Computed values

Q: What does r2SCAN+rVV10 on rescaled r2SCAN geometries give for one O atom captured by the V monovacancy in hexagonal V2AlC (vanadium aluminum carbide) (P6_3/mmc, No. 194) (O neighbouring 3 Al and 1 V, vacancy creation included, O from H2O precursor giving off H2, V removed to its elemental phase) (remark: not checked against measurements)?
A: The heat of solution without zero-point correction is 2.53 eV and the ΔE_sol (with r2SCAN ZPE correction) is 2.32 eV.

Task: estimate the r2SCAN meta-GGA result for Nb replacing Ti in orthorhombic TiSi2 (titanium silicide) (Cmcm, No. 63) (remark: not checked against measurements).
Answer: dissolution energy of Nb with elemental bulk Nb and Ti as reference states 0.39 eV

Task: estimate the r2SCAN meta-GGA result for Cu replacing Ru in cubic RuSi (ruthenium silicide) (Pm-3m, No. 221) (remark: not checked against measurements).
Answer: dissolution energy of Cu with elemental bulk Cu and Ru as reference states 2.66 eV

Q: What does RPBE on r2SCAN geometries give for Ir replacing N in hexagonal TaN (tantalum nitride) (P-6m2, No. 187) (Δμi ≤ 0 and vacancy E_f ≥ 0 as the only bounds on the rich limits, no limits from other compounds) (remark: not checked against measurements)?
A: The solution energy of Ir under Ta-rich conditions, relative to bulk Ir is 7.36 eV and the solution energy of Ir under N-rich conditions, relative to bulk Ir is 9.25 eV.

Task: estimate the r2SCAN+rVV10 on rescaled r2SCAN geometries result for a B interstitial defect in cubic Sc-Al compound ScAl (Pm-3m, No. 221) (most favorable position, B surrounded by 2 Al and 4 Sc atoms, supplied by B2H6 decomposition with H2 evolution) (remark: not checked against measurements).
Answer: heat of solution without zero-point correction 1.02 eV and ΔE_sol (with r2SCAN ZPE correction) 0.70 eV

Q: What does HSE06 on r2SCAN geometries give for an extra Ni atom in amorphous TiSi2O6 (charge +2, Fermi level at mid-gap, mean over cells' lowest sites) (remark: not checked against measurements; a learned potential made the glass; the glass settled further in some cells)?
A: The solution energy relative to a free Ni atom is -3.95 eV.

Q: What does RPBE on r2SCAN geometries give for Ge replacing Mo in cubic Mo3Si (molybdenum silicide) (Pm-3n, No. 223) (Δμi ≤ 0 and vacancy E_f ≥ 0 as the only bounds on the rich limits, no limits from other compounds) (remark: not checked against measurements)?
A: The solution energy of Ge under Mo-rich conditions, relative to bulk Ge is 1.97 eV and the solution energy of Ge under Si-rich conditions, relative to bulk Ge is 1.57 eV.

Task: estimate the RPBE on r2SCAN geometries result for Li replacing Mo in tetragonal Mo2N (molybdenum nitride) (I4_1/amd, No. 141) (remark: not checked against measurements; the host's order may not be its lowest; the perfect host can distort, which makes this less sure; may not be converged with the cell's size).
Answer: dissolution energy of Li with elemental bulk Li and Mo as reference states -1.22 eV